Calculated properties

chalcopyrite zinc tin diphosphide [I-42d], Rh on the Zn site, 1 in 10 / r2SCAN / unit-cell parameter a 5.613 Å / c-axis length 11.42 Å / mean distance between the dopant and its 4 nearest neighbours 2.276 Å / change in average atomic volume -0.514 %
Fe3Al4 [C2/m], neutral C interstitial, 42-atom cell / PBEsol / maximum host-atom displacement 0.154 Å
(110)-oriented Cs2RbAsF6 surface [Fm-3m], 10.0 Å film / HISS+SOC / CBM depth below vacuum 1.3 eV
sodium tetrahydroaluminate [I4_1/a] / DD-RSH-CAM / calculated maximum bandgap in the neighbourhood of the Fermi energy 7.342 eV / calculated HOMO-LUMO energy gap ΔEHL 7.342 eV
(10-10)-oriented ScZr2N3 surface [P-3m1], 5.5 Å film / r2SCAN+SOC (remark: doubtful: it includes the strain energy of another functional's geometry) / surface energy per unit area 3.1 J m⁻²
HfTi2VO8, thin (001)-oriented layer, about 10 Å thick (on the ordered crystal's own axes), with S for the outermost O / HSE06 / magnetic moment 0.1 μ_B/atom
NaAg3ZrS4 [P-43m] / Hartree-Fock / volume 32 Å³/atom
Zr2Ti3Ir [R-3m], Hf on the Ti site, 1 in 12 / PBEsol / N(E) within ~0.4 eV of EF 1.116 states/eV per atom
Sr4SbBr5 [C2/m], (010) surface, 6.9 Å film / r2SCAN+SOC (remark: doubtful: it includes the strain energy of another functional's geometry) / surface energy per unit area 0.4 J m⁻²
(110)-oriented K2NaZnF6 surface [Fm-3m], 8.8 Å film / PET-MAD-S 1.6 (machine-learned potential) / surface energy per unit area 0.5 J m⁻²
Y3PdIn2Al3 [P31m] / r2SCAN / N(E) within ~0.4 eV of EF 0.301 states/eV per atom
(001)-oriented nickel(II) metavanadate surface [C2/c], 8.0 Å film / r2SCAN / highest spin moment of any atom 1.650 μ_B
CdHg2STe2 [C2], neutral Cd-on-S antisite, 24-atom cell, from the pure elements / HSE06 (remark: doubtful: it includes the strain energy of another functional's geometry) / energy of formation 1.6 eV
In2Sn7 [P-31m] / PBEsol / minimum optical phonon frequency ω_min at the Γ point (imaginary modes negative) 17.66 cm⁻¹
Sc4Ir7Ge6 [Im-3m], Si substituting for Ge, 1 in 12 / r2SCAN / unit-cell parameter a 8.137 Å / mean distance between the dopant and its 5 nearest neighbours 2.475 Å / change in average atomic volume -0.360 %
GaAlAsSb [R3m], Zn on the Ga site (next to 4 As), 1 in 8 / PBEsol / ΔE_sub 0.4 eV
TiAlN [I-4m2], vanadium on the Ti site, 1 in 10 / r2SCAN / ΔE_sub 0.5 eV
LaFe2Ga9 [P6/mmm], neutral Ga vacancy (10-fold site), 24-atom cell / HSE06 / N(E) within ~0.4 eV of EF 0.375 states/eV per atom
(010)-oriented double perovskite Ca2ScSbO6 surface, 8.5 Å film / HISS+SOC / ionization potential 7.7 eV
(10-10)-oriented NbNi2 surface [P6_3/mmc], 8.2 Å film / HSE06 (remark: doubtful: it includes the strain energy of another functional's geometry) / surface energy per unit area 2.3 J m⁻²
(010)-oriented Cd3S2Te surface [Imm2], 12.8 Å film / r2SCAN+D3(BJ)-ATM+SOC / CBM depth below vacuum 4.1 eV
TaIr8Al27 [Cm], close pair / HSEsol (remark: doubtful: it includes the strain energy of another functional's geometry) / pair interaction energy E_int (negative values indicate attraction) 0.024 eV
Ru3Co3CuNi [Pmm2] / HSE06 (remark: doubtful: it includes the strain energy of another functional's geometry) / mixing energy relative to Ru3Co3Cu2 and Ru3Co3Ni2 in the Pmm2 structure 10.82 meV/atom
(010)-oriented Y2Cu2O5 surface [C2/m], 7.8 Å film / r2SCAN / average nearest-neighbor distance 1.937 Å / vertical distance between the film's topmost and bottommost nuclei 5.975 Å / shortest interatomic distance 1.833 Å